Simulation summary

* hydroxylated α-Al2O3(0001), with 15.3 bridging OH per nm², F atom (in F4HMoO; bonded to Mo; accepting an H bond from O; one of 3 alike) of the adsorbed product of the step O-MoF5* + H2O → O-MoF4(OH)* + HF (earlier: MoF6 binds at O-H and loses F as HF), coverage 0.73 per nm²: PBEsol ΔSCF on r2SCAN+rVV10 geometries (remark: its lab check passed, but had no case like this; the product may have lower forms; less sure, as electrons probably drifted into a level that the hole pulls down) F 1s BE (vs. E_vac of the adsorbate-free surface, one-point calibration to experiment) 689.46 eV
* Ru(0001) surface with a 1/4 ML p(2×2) oxygen adlayer in hcp hollow sites, F atom (bonded to W, and to Ru of the surface; one of 2 alike) of intact adsorbed WF6, surface concentration Γ = 0.99 nm⁻²: RPBE ΔSCF on r2SCAN+rVV10 geometries (remark: its lab check passed, but had no case like this; partly dissociated, with a bond stretched by over 18%; a bond of the surface opens) F 1s core-level binding energy relative to E_F (calibrated against one experimental peak) 683.28 eV
* adsorbate-free Cu(111), F atom (bonded to C; one of 6 alike) of intact adsorbed hexafluoroacetylacetone (enol), surface concentration Γ = 1.14 nm⁻²: PBEsol ΔSCF on r2SCAN+rVV10 geometries (remark: its lab check passed, but had no case like this) F 1s core-level binding energy relative to E_F (calibrated against one experimental peak) 687.27 eV
* Ir(111) with a quarter monolayer of O adsorbed at fcc hollows in a (2×2) pattern, F atom (bonded to Ir of the surface; F-surface Ir 1.94 Å) of reacted NF3 (split into NO (with O from the slab, with no bond to the surface) and 3 × F (on Ir)), surface concentration Γ = 0.98 nm⁻²: PBEsol ΔSCF on r2SCAN+rVV10 geometries (remark: its lab check passed, but had no case like this; other products may be lower) F 1s core-level binding energy relative to E_F (calibrated against one experimental peak) 682.03 eV
* bare RuAl(110), F atom (bonded to Al and Ru of the surface) of reacted WF6 (split into F4W (on Al and Ru) and 2 × F (on Al and Ru)), coverage 1.00 per nm²: r2SCAN ΔSCF on r2SCAN+rVV10 geometries (remark: its lab check passed, but had no case like this; other products may be lower) F 1s core-level binding energy relative to E_F (calibrated against one experimental peak) 684.22 eV
* a-Si3N4 surface at coverages of 4.3 nm⁻² for NH2 and 4.3 nm⁻² for NH, F atom (bonded to Si of the surface; accepting an H bond from F) of reacted NF3 (split into N2 (with N from the slab, with no bond to the surface), 2 × F (on Si) and HF (with H from the slab, with no bond to the surface)), surface concentration Γ = 0.86 nm⁻²: r2SCAN ΔSCF on r2SCAN+rVV10 geometries (remark: its lab check passed, but had no case like this; one small patch, and a learned potential made the glass; the surface is metastable, as it has a lower form; other products may be lower) F 1s BE (vs. E_vac of the adsorbate-free surface, one-point calibration to experiment) 689.11 eV
* clean Si(100)-p(2×2) with buckled dimers, F atom (in F3S; bonded to S; F-S 1.61 Å) of reacted SF6 (split into F3S (on Si) and 3 × F (on Si)), surface concentration Γ = 0.85 nm⁻²: r2SCAN ΔSCF on r2SCAN+rVV10 geometries (remark: its lab check passed, but had no case like this; other products may be lower; less sure, as electrons probably drifted into a level that the hole pulls down) F 1s BE (vs. E_vac of the adsorbate-free surface, one-point calibration to experiment) 691.27 eV
* amorphous SiO2 with 4.1 Si-CH3 per nm², F atom (bonded to Si of the surface) of reacted ClF3 (split into ClF (with no bond to the surface), CH3F (with CH3 from the slab, with no bond to the surface) and F (on Si)), coverage 0.69 per nm²: PBEsol ΔSCF on r2SCAN+rVV10 geometries (remark: its lab check passed, but had no case like this; one small patch, and a learned potential made the glass; other products may be lower) F 1s BE (vs. E_vac of the adsorbate-free surface, one-point calibration to experiment) 692.21 eV
* bare MgO(100), F atom (bonded to Si, and to Mg of the surface; one of 4 alike) of intact adsorbed SiF4, coverage 0.71 per nm²: HSE06 ΔSCF on r2SCAN+rVV10 geometries (remark: its lab check passed, but had no case like this) F 1s BE (vs. E_vac of the adsorbate-free surface, one-point calibration to experiment) 691.10 eV
* SiO2/Si(001), added F atom (bonded to 1 Si at 1.59 Å; at the interface) at a Si dangling bond (backed by two Si and one O) with added F (charge 0; 0.7 Å into the Si from the interface) in a stack: r2SCAN ΔSCF on HSE06 geometries (remark: atoms' shifts narrowly missed their lab check; one small model of the interface) F 1s binding energy relative to the Si valence band maximum, calibrated to one experimental peak 685.60 eV
* gaseous chlorine trifluoride (ClF3), F atom (bonded to Cl; F-Cl 1.71 Å; one of 2 alike), isolated-molecule calculation: RPBE ΔSCF on r2SCAN+rVV10 geometries vacuum-referenced F 1s core-level binding energy calibrated against one experimental peak 692.25 eV, F 1s core-level shift with respect to H-bound F in gaseous HF -2.06 eV
* amorphous-Al2O3/bixbyite-In2O3(001) stack, added F atom (bonded to 1 Al at 1.74 Å; 1.5 Å into the amorphous Al2O3 from the interface) at an O vacancy with added 2 F (charge 0; 0.8 Å into the amorphous Al2O3 from the interface) in a stack: PBEsol ΔSCF on HSE06 geometries (remark: atoms' shifts narrowly missed their lab check; one small model of the interface; includes a wider rearrangement of the stack) core-level F 1s binding energy (from the valence band maximum of bixbyite In2O3, calibrated to one measured line) 683.04 eV